Calculated properties

r²SCAN+rVV10 gives a single Pd adatom on one layer of pseudomorphic Pd on Cu(111) (remark: not checked against measurements; the adatom is metastable, as it's lower once it enters or rearranges the surface; a lower route may have been missed; the added element's arrangement is assumed) a hopping diffusion barrier in the easiest direction of 0.199 eV.

transition-state theory on rev-vdW-DF2//r²SCAN+rVV10 predicts that the reaction Ru(tmm)(CO)3 → Ru(tmm)(CO)2* + CO* (Ru(tmm)(CO)3 = tricarbonyl(trimethylenemethane)ruthenium) at a full inhibitor layer of (dimethylamino)trimethylsilane (bound by SiMe3(NMe2) → SiC5H14N* + ½ H2; 0.9 per nm²) on bare NiSi(010), in the setting Pnma, whose b is the shortest axis (1.13 nm² cell, gas at 10 Pa) (remark: not checked against measurements; the slab has a lower form; with estimated vibrations) has a Arrhenius activation energy of the reaction from the adsorbed state (250 °C) of 0.23 eV, a log10 of the rate constant of the reaction from the adsorbed state in s⁻¹ (250 °C) of 10.8, a log10 of the reverse rate constant in s⁻¹ (250 °C) of 3.3 and a log10 of the forward rate per site in s⁻¹, ignoring the reverse reaction (250 °C) of 3.1.